DFT results

r²SCAN on HSE06 geometries gives a C–H defect pair (C_Ge–H_i) in Ge (at the measured lattice, charge 0, spin 1/2, about C3v symmetry, nucleus: Ge with 4 Ge at 2.41 to 2.45 Å, 2.41 Å from the atom with the most spin, mean of 3 alike) (remark: the isotropic part lacks core polarization) an isotropic ⁷³Ge hyperfine coupling a of 0.95 MHz and an axial ⁷³Ge hyperfine coupling b (A∥ = a + 2b) of -0.74 MHz.
DD-PBE0 on HSE06 geometries predicts that a vanadium atom occupying a Ge lattice site in rutile GeO2 in P42/mnm (charge -1, spin 1, about D2h symmetry, nucleus: Ge with 6 O at 1.85 to 1.93 Å, 3.42 Å from the atom with the most spin, mean of 4 alike) (remark: the isotropic part lacks core polarization) has an isotropic ⁷³Ge hyperfine coupling a of -3.14 MHz and an axial ⁷³Ge hyperfine coupling b (A∥ = a + 2b) of -0.12 MHz.